{"compound": "Pd2Au8Zn", "space_group": "C2/m, No. 12", "method": "r²SCAN", "average volume of palladium atoms by Bader partitioning [Å3]": 15.3, "average volume of gold atoms by Bader partitioning [Å3]": 17.7, "average volume of zinc atoms by Bader partitioning [Å3]": 11.3}
{"compound": "Mg2Nb2Ir3", "space_group": "R-3m, No. 166", "method": "r²SCAN", "average volume of magnesium atoms by Bader partitioning [Å3]": 6.4, "average volume of niobium atoms by Bader partitioning [Å3]": 13.8, "average volume of iridium atoms by Bader partitioning [Å3]": 27.6}
{"compound": "Y5Fe2B6", "space_group": "R-3m, No. 166", "method": "r²SCAN", "average volume of yttrium atoms by Bader partitioning [Å3]": 20.5, "average volume of iron atoms by Bader partitioning [Å3]": 21.4, "average volume of boron atoms by Bader partitioning [Å3]": 9.0}
{"compound": "HfNiAl4", "space_group": "Cmcm, No. 63", "method": "r²SCAN", "average volume of hafnium atoms by Bader partitioning [Å3]": 16.3, "average volume of nickel atoms by Bader partitioning [Å3]": 26.6, "average volume of aluminum atoms by Bader partitioning [Å3]": 12.7}